Q: What does r2SCAN ΔSCF on r2SCAN+rVV10 geometries give for a Si atom (in C3H9Si; bonded to 3 C, and to O of the surface) of the adsorbed product of the step O-H* + SiMe3(NMe2) → O-SiMe3* + HNMe2 on hydroxylated hexagonal La2O3(0001), with 10.0 OH per nm² (coverage 0.83 per nm²) (remark: its lab check passed, but had no case like this; one of several forms of this termination; the surface is metastable, as it has a lower form; the product may have lower forms; a little less sure, as it converged slowly)?
A: The binding energy E_b of the silicon 2p3/2 level with respect to the vacuum level of the surface without adsorbates (calibrated to one measured line) is 104.51 eV.